Calculated properties

rSCAN predicts that CuNiSr₂ (R3m) (remark: doubtful) has a mean magnitude of the group velocity on the Fermi surface of 4.053 10⁵ m/s.
SCAN gives Ca2Au (I4/mmm) (on the lattice of Ca2Rh) a mean magnitude of the group velocity on the Fermi surface of 5.688 10⁵ m/s.
r2SCAN-L gives Co₂NbMg (P4/mmm) (remark: doubtful) a mean magnitude of the group velocity on the Fermi surface of 3.474 10⁵ m/s.
N12-SX predicts that RuPt3 (P4/mmm) (remark: doubtful) has a mean magnitude of the group velocity on the Fermi surface of 6.466 10⁵ m/s.
AM05 gives InPd₂Au (I4/mmm) (remark: doubtful) a mean magnitude of the group velocity on the Fermi surface of 9.791 10⁵ m/s.
sX-LDA gives L12 TiPt₃ (Pm-3m) a mean magnitude of the group velocity on the Fermi surface of 6.247 10⁵ m/s.
vdW-DF3-opt2 predicts that Zn₃Ta (P4/mmm) (remark: doubtful) has a mean magnitude of the group velocity on the Fermi surface of 6.258 10⁵ m/s.
DFT-PBEsol gives AlAgZr₂ (P4/mmm) (uniaxial strain ε = +1% along [110]) a mean magnitude of the group velocity on the Fermi surface of 3.631 10⁵ m/s, a strain energy per atom of 0.516 meV per atom and a uniaxial tensile stress (negative in compression) of 1.051 GPa.
DFT-PBEsol gives PbInIr₂ (P4/mmm) (constrained to the Ir₂InGa lattice) (remark: doubtful) a mean magnitude of the group velocity on the Fermi surface of 7.618 10⁵ m/s.
rMS-RPBEl gives Ru2ZrN (Cmmm) (remark: doubtful) a mean magnitude of the group velocity on the Fermi surface of 3.610 10⁵ m/s.
DFT-PBEsol predicts that CV₂ (P-3m1) (uniaxial strain ε = -2.4% along [11-20]) (remark: doubtful) has a mean magnitude of the group velocity on the Fermi surface of 2.189 10⁵ m/s.
MGGAC predicts that CuBaGe₂ (R-3m) (constrained to the BaPdGe₂ lattice) has a mean magnitude of the group velocity on the Fermi surface of 5.556 10⁵ m/s.
DFT (r2SCAN) gives Bi₂AuNi (P-3m1) (remark: doubtful) a mean magnitude of the group velocity on the Fermi surface of 6.563 10⁵ m/s.
HSE12s gives Ca₂SrSi (P4/mmm) a mean magnitude of the group velocity on the Fermi surface of 3.678 10⁵ m/s, a Hill-averaged shear modulus G_H of 15.78 GPa, a Young's modulus (Voigt–Reuss–Hill average) of 38.54 GPa, an elastic stiffness c11 of 54.43 GPa, an elastic stiffness c12 of 0.44 GPa and an elastic stiffness c13 of 14.65 GPa.
DFT (r2SCAN) gives CrB-type GaSc a mean magnitude of the group velocity on the Fermi surface of 3.233 10⁵ m/s.
r2SCAN-L predicts that La₃Ca (P-6m2) (constrained to the CaY₃ lattice) (remark: doubtful) has a mean magnitude of the group velocity on the Fermi surface of 1.884 10⁵ m/s.
DFT (r2SCAN) predicts that TiC (P-6m2) (remark: doubtful) has a mean magnitude of the group velocity on the Fermi surface of 2.520 10⁵ m/s.
LDA (VWN)+SOC gives InNiY₂ (P4/mmm) (remark: doubtful) a mean magnitude of the group velocity on the Fermi surface of 4.078 10⁵ m/s.
DFT (LDA) predicts that LuLaO2 (R-3m) (remark: doubtful) has a mean magnitude of the group velocity on the Fermi surface of 4.362 10⁵ m/s.
SOGGA predicts that Ni₃Hf (Pm-3m) (constrained to the HfIr₃ lattice) has a mean magnitude of the group velocity on the Fermi surface of 1.608 10⁵ m/s and a maximum atom-resolved spin moment of 0.000 μ_B.
DFT-PBEsol gives CuSnSb2 (Cmmm) (remark: doubtful) a mean magnitude of the group velocity on the Fermi surface of 9.098 10⁵ m/s.
WC gives ZnAgAl (P-6m2) (remark: doubtful) a mean magnitude of the group velocity on the Fermi surface of 8.676 10⁵ m/s.
DFT (r2SCAN) predicts that CaBa₃ (P4/mmm) (constrained to the Ba₃Sr lattice) has a mean magnitude of the group velocity on the Fermi surface of 1.919 10⁵ m/s, a ħω_p (directional average) of 1.811 eV, a basal-plane Drude plasma energy ħω_p of 1.829 eV, an intraband plasma frequency ω_p (E ∥ c) of 1.774 eV, a ρ × λ (directional average) of 36.35 10⁻¹⁶ Ω m² and a basal-plane ρλ of 34.83 10⁻¹⁶ Ω m².
r2SCAN+rVV10 gives Pt₃Ni (Pmmm) (constrained to the NiCu₃ lattice) (remark: doubtful) a mean magnitude of the group velocity on the Fermi surface of 3.752 10⁵ m/s.